Calculated properties

r2SCAN+rVV10 run on PdSi (101) on TiSi2 (010) (Fddd) finished: work of separation = 2.55 J/m², shortest distance across = 2.33 Å, contact potential = 0.525 eV
r2SCAN+rVV10 run on rhombohedral Al2O3 (0001) on TeO3 (0001), coincidence cell 2 finished: work of separation = 3.04 J/m², shortest distance across = 1.79 Å, interface dipole = 0.0807 eV
r2SCAN+rVV10 run on ZnGeP2 (100) on GaP (100), coincidence cell 2 finished: work of separation = 2.54 J/m², shortest distance across = 2.34 Å, interface dipole = -0.230 eV
r2SCAN+rVV10 run on MgO (100) on CdGeAs2 (100) finished: work of separation = 0.603 J/m², shortest distance across = 1.93 Å, interface dipole = -1.54 eV
r2SCAN+rVV10 run on In (110) on PbI2 (0001) (remark: this method failed a lab check: work of separation) finished: work of separation = 0.241 J/m²
r2SCAN+rVV10 run on RbCl (100) on PbTe (100), coincidence cell 2 finished: work of separation = 0.235 J/m², shortest distance across = 3.11 Å, interface dipole = -0.527 eV
r2SCAN+rVV10 run on I4/mmm MoSi2(001) on P42/mnm GeO2(100) (remark: this method failed a lab check: work of separation) finished: work of separation = 1.79 J/m²
r2SCAN+rVV10 run on Pm-3m LaZn(110) on Pm-3m LaCd(110) finished: work of separation = 1.92 J/m², shortest distance across = 3.18 Å, contact potential = -0.175 eV
r2SCAN+rVV10 run on Mg (0001) on NbGa3 (001) finished: work of separation = 2.02 J/m², shortest distance across = 2.73 Å, contact potential = -0.577 eV
r2SCAN+rVV10 run on CsBr (110) on RbLuSe2 (0001), coincidence cell 2 finished: work of separation = 0.316 J/m², shortest distance across = 3.19 Å, interface dipole = 1.89 eV
r2SCAN+rVV10 run on Fm-3m CaO(100) on P-1 HfZrO4(110) [baddeleyite (110)], fit 4 finished: work of separation = 1.21 J/m², shortest distance across = 2.09 Å, interface dipole = -1.50 eV
r2SCAN+rVV10 run on LaScO3 (001) on YScO3 (001), coincidence cell 2 finished: work of separation = 3.20 J/m², shortest distance across = 2.08 Å, interface dipole = -0.133 eV
r2SCAN+rVV10 run on MoO3 (100) on cubic ZnS (110) finished: work of separation = 0.301 J/m², shortest distance across = 2.20 Å, interface dipole = 0.363 eV
r2SCAN+rVV10 run on Pnma PtGe(001) on Fm-3m Cu(100) finished: work of separation = 2.54 J/m², shortest distance across = 2.27 Å, contact potential = 0.167 eV
r2SCAN+rVV10 run on HfB12 (110) on GaP (110) (remark: this method failed a lab check: work of separation) finished: work of separation = 3.12 J/m²
r2SCAN+rVV10 run on Ti3Al (10-10) on MgO (100) (remark: this method failed a lab check: work of separation) finished: work of separation = 1.79 J/m²
r2SCAN+rVV10 run on CaF2 (111) on AlGa3N4 (010) [wurtzite (11-20)] finished: work of separation = 0.814 J/m², shortest distance across = 1.74 Å, interface dipole = -1.05 eV
r2SCAN+rVV10 run on Li3PO4 (110) on LuNbO4 (110), coincidence cell 2 finished: work of separation = 1.31 J/m², shortest distance across = 1.85 Å, interface dipole = 0.468 eV
r2SCAN+rVV10 run on MgF2 (100) on CaSc2O4 (001) finished: work of separation = 1.82 J/m², shortest distance across = 2.15 Å, interface dipole = 1.21 eV
r2SCAN+rVV10 run on CaF2 (110) on ZnSnF6 (01-12) finished: work of separation = 0.272 J/m², shortest distance across = 2.35 Å, interface dipole = 0.239 eV
r2SCAN+rVV10 run on F-43m AlAs(111)A on P63mc CdS(10-10) finished: work of separation = 1.24 J/m², shortest distance across = 2.24 Å, interface dipole = -0.463 eV
r2SCAN+rVV10 run on NaI (100) on Na2Te (111) finished: work of separation = 0.272 J/m², shortest distance across = 3.08 Å, interface dipole = 0.646 eV
r2SCAN+rVV10 run on LiBr (110) on Cu2ZnGeS4 (110), coincidence cell 2 finished: work of separation = 0.504 J/m², shortest distance across = 2.39 Å, interface dipole = -0.0679 eV
r2SCAN+rVV10 run on F-43m GaN(100) on F-43m BP(100), fit 2 finished: work of separation = 5.96 J/m², shortest distance across = 1.65 Å, interface dipole = 1.10 eV
r2SCAN+rVV10 run on P4/nmm LaOF(101) on P-3m1 Nd2O2Se(0001) finished: work of separation = 1.86 J/m², shortest distance across = 2.32 Å, interface dipole = 0.186 eV
r2SCAN+rVV10 run on Ca4Bi2O (001) on K2PtCl6 (100) finished: work of separation = 0.308 J/m², shortest distance across = 2.73 Å, interface dipole = 0.0983 eV
r2SCAN+rVV10 run on hexagonal BN (0001) on SrBi2O4 (100) finished: work of separation = 0.298 J/m², shortest distance across = 3.34 Å, interface dipole = -0.0351 eV
r2SCAN+rVV10 run on Pm-3m Fe4N(100) on I-42d CuAlTe2(001) (remark: this method failed a lab check: work of separation) finished: work of separation = 2.42 J/m²
r2SCAN+rVV10 run on InN (11-20) on BaZnO2 (01-12) finished: work of separation = 1.74 J/m², shortest distance across = 1.98 Å, interface dipole = 0.450 eV
r2SCAN+rVV10 run on DyCl3 (001) on Li3TaO4 (001) finished: work of separation = 0.203 J/m², shortest distance across = 2.94 Å, interface dipole = -0.268 eV
r2SCAN+rVV10 run on CaMg2Sb2 (10-11) on CaMg2Bi2 (10-11) finished: work of separation = 1.08 J/m², shortest distance across = 2.83 Å, interface dipole = -0.129 eV
r2SCAN+rVV10 run on Fm-3m LiF(100) on Cmc21 Bi2GeO5(100), fit 2 finished: work of separation = 0.502 J/m², shortest distance across = 2.02 Å, interface dipole = -0.715 eV